intermetallic FePt9Sn2 (space group P4/mmm) by r²SCAN => absolute local spin moment on Fe including SOC 3.66 μ_B
potassium nickel uranium sulfide (KNiUS3) (space group Cmcm) by r²SCAN => absolute local spin moment on Ni including SOC 0.66 μ_B, absolute local spin moment on U including SOC 1.58 μ_B, net spin magnetic moment including spin–orbit interaction 0.91 μB per formula unit
thallium manganese tin telluride (Tl2MnSnTe4) (space group I-42m) by r2SCAN+rVV10 => absolute local spin moment on Mn including SOC 4.39 μ_B
intermetallic FePt2Cd (space group P4/mmm) by r²SCAN => absolute local spin moment on Fe including SOC 3.39 μ_B
LiYb2OsO6 (space group P21/c) by r²SCAN => absolute local spin moment on Yb including SOC 0.74 μ_B, absolute local spin moment on Os including SOC 1.14 μ_B
rubidium thallium cobalt oxide (RbTlCoO3) (space group P-1) by r2SCAN+U => absolute local spin moment on Co including SOC 2.43 μ_B
TlPt(SO4)2 (space group C2/m) by r²SCAN => absolute local spin moment on Pt including SOC 0.53 μ_B
CeBi2Cu2O4S2 (space group I4/mmm) by r²SCAN => absolute local spin moment on Ce including SOC 0.23 μ_B